DFT results

We ran r2SCAN meta-GGA on NiNbAs (No. 189) (same cell size and shape as MoNiAs) and found that its mean distance to the nearest neighbour is 2.383 Å and its mean distance from the Nb site to its 15 nearest neighbours is 2.850 Å.